crystal, case, functional, remark, result
[MnO4]⁻(aq), "tetrahedral, singlet", ωB97M-V/SMD//B3LYP-D4 with no outer waters, -, HOMO energy -10.580 eV; LUMO energy (may be a diffuse state) -1.550 eV; continuum solvation energy -238.8 kJ/mol; dipole moment (about the center of mass) 0.00 D
amorphous phase of In-Ga-Zn-O with 3:1:2 cation stoichiometry, "O atom (bonded to 1 In, 1 Ga and 2 Zn; 3.49 Å from the defect) at interstitial H (charge -1; as H on metal; nearest metals Ga at 1.6 Å, In at 2.2 Å, Zn at 3.2 Å, Zn at 3.3 Å and Zn at 3.3 Å)", r2SCAN, "not checked against measurements; a learned potential made the glass; usually not the lowest form at this charge; without the cell's charged background, about 0.2 eV higher per unit of positive charge; with the core hole its sign may differ", initial-state O 1s binding-energy shift (relative to its element's mean in the defect-free film) -0.07 eV; initial-state O 1s binding-energy shift (relative to the same atom without the defect) -0.09 eV
CC(O)O_ads on copper (111), -, rev-vdW-DF2, this method missed its lab check, "formation energy (against CH4(g), H2O(g) and H2(g)) 5.30 eV"
gamma-CuBr, -, rev-vdW-DF2, not checked against measurements, harmonic enthalpy of formation at 298 K (from solid Cu and Br2 gas at 1 bar) -0.382 eV/atom
AlN(10-10) with NH2 and H coadsorbed one per site on all first-layer Al and N atoms respectively, "band of the Mo-N stretch of NH bonded to Al and Mo (mixed with the Al-N stretch of NH bonded to Al and Mo; bend of NH bonded to Al and Mo; one mode per cell) at the reacting site after the step N-H* + MoO2Cl2 → N-MoO2Cl* + HCl, 0.9 nm² cell", PBEsol, the product may have lower forms, harmonic wavenumber 789 cm-1
fluorinated monoclinic HfO2(-111) surface (18.3 F/nm²), "S atom (bonded to H and C, and to Hf of the surface) of intact adsorbed EtSH, coverage 0.76 per nm²", r2SCAN ΔSCF on r2SCAN+rVV10 geometries, "not checked against measurements; the surface is metastable, as it has a lower form; a bond of the surface opens", core-level S 2p3/2 binding-energy shift (relative to S bonded to H and C in gaseous EtSH) 0.64 eV; initial-state part of the S 2p3/2 shift (relative to S bonded to H and C in gaseous EtSH) 2.12 eV; final-state (screening) part of the S 2p3/2 shift (relative to S bonded to H and C in gaseous EtSH) -1.48 eV
gas-phase reaction Mo(C6H6)(CO)3 → Mo(C6H6)(CO)2 + CO, -, ωB97M-V//PBE0-D3(BJ), this method missed its lab check, bond dissociation enthalpy at 298 K 202.0 kJ/mol; Gibbs energy of reaction at 298 K and 1 bar 154 kJ/mol; Gibbs energy of reaction at 500 K and 1 bar 121 kJ/mol; Gibbs energy of reaction at 700 K and 1 bar 87 kJ/mol
C at the coincidence interface of Rh(111) with N-terminated TiN(111), "one solute atom per 1.00 nm², matched at 16:13 surface cells, rotated by 13.9°, TiN strained by -0.4% and -0.4%", r2SCAN, "not checked against measurements; an idealized interface, with no sites tried inside the TiN", segregation energy from an interstitial site in bulk Rh (negative if bound) (most stable site) -0.14 eV
"surface reaction CH2NCCH_ads → CHCNCH_ads + H_ads on CoAl(110), Al/Co termination", -, r2SCAN+rVV10//rev-vdW-DF2, the same calculation in rev-vdW-DF2 missed its lab check; the slab's lower magnetic state isn't used, activation barrier from the adsorbed reactant 0.37 eV; energy of the transition state relative to the gas-phase reactant -3.53 eV
amorphous phase of In-Ga-Zn-O with 2:1:2 cation stoichiometry, "Ga atom (neighbours O at 1.82, 1.91, 1.95, 1.95 and 2.25 Å; nearest metal Zn at 2.98 Å), defect-free, quenched sample 2", HSE06 ΔSCF on r2SCAN geometries, not checked against measurements; a learned potential made the glass, core-level Ga 2p binding-energy shift (relative to its element's mean in the defect-free film) 0.10 eV
4-layer stack of BN in Ab Ca Ac Ca stacking, "sites lettered from the bottom, anions in capitals", LDA, not checked against measurements, mean electrostatic potential at layer 2's atoms minus layer 1's (from the bottom) -128.9 mV; mean electrostatic potential at layer 3's atoms minus layer 2's (from the bottom) -2.8 mV; mean electrostatic potential at layer 4's atoms minus layer 3's (from the bottom) -17.0 mV
Al + Au system (two neutral atoms in free space), "lowest electronic state found, the interaction energy over the bare nuclei's repulsion", scalar-relativistic r2SCAN, not checked against measurements, screening function (2 Å apart) -0.000371